Computed values

Formula	Space group	System	Theory	Remark	γ_surf [J m⁻²]
Y3GeN2	P63/mmc, #194	(20-21)-oriented surface	LDA	-	1.44
CdMoN2	P63mc	(10-13) surface	r2SCAN+rVV10	-	1.76
ZnPd9Sb2	P4/mmm, #123	(111)-oriented surface	GGA-PBEsol	-	1.57
Cu4HfMg	F-43m, #216	(111)-oriented surface	r²SCAN	-	1.70
Ga4CdCu15	P4/mmm, #123	(112)-oriented surface	GGA-PBEsol	-	1.52
In3LiAs2S2	P-4m2, #115	(001)-oriented surface	r²SCAN	may be polar	0.89
SnGd2	P63/mmc, #194	(10-12)-oriented surface	r²SCAN	-	1.01
Ga4SnSb2Se	I-42m	(102) surface	r²SCAN	-	0.55
BeCdSe2	P-4m2, #115	(112)-oriented surface	r2SCAN+rVV10	-	0.49
In2Sr	P63/mmc, #194	(10-12)-oriented surface	r2SCAN+rVV10	-	0.83
cubic Laves phase Pt2Ca	-	(111)-oriented surface	r²SCAN	-	1.40
IrNi3Sc4	Pmmm, #47	(111)-oriented surface, spin polarisation off	r²SCAN	-	1.66
Mo7Nb3	C2/m, #12	(31-1)-oriented surface	r2SCAN+rVV10	-	3.52
Sc3CuAl3Ge2	P-62m	(21-31) surface	r²SCAN	-	1.37
W8YBa7O32	C2, #5	(100)-oriented surface	r²SCAN	-	1.53
PaB4	P4/mbm, #127	(201)-oriented surface	r2SCAN+rVV10	-	2.55
PdCaBa4Si8B4O28	Fmm2, #42	(100)-oriented surface	r²SCAN	-	1.04
ZnRh3Mg2	Cmmm, #65	(110)-oriented surface	r²SCAN	-	1.89
InBi2O6	P321, #150	(10-11)-oriented surface	r2SCAN+rVV10	-	1.07
Ti3Pd	Pm-3n	(110) surface	r²SCAN	-	2.18
Ga9Pd2Lu3	Immm, #71	(012)-oriented surface	r²SCAN	perhaps lowered by a distortion	1.10
Ge4SiSe6	Cc, #9	(100)-oriented surface	r2SCAN+rVV10	-	0.29
Cd2Ag2Mg	C2/m, #12	(001)-oriented surface	r²SCAN	-	0.93
Hf3Sr4GeO12	P-1, #2	(010)-oriented surface	r²SCAN	-	1.42